With r²SCAN, we obtain for the (010) surface of HfTi2SiO8 in Cmm2 (9.7 Å film) an IP of 7.23 eV.

With vdW-DF-C09, we obtain for a slab model of the (100) surface of BaZn2InSn (about 9 Å thick (on the ordered crystal's own axes), with Tl for the outermost In) a calculated band gap of 0.00 eV.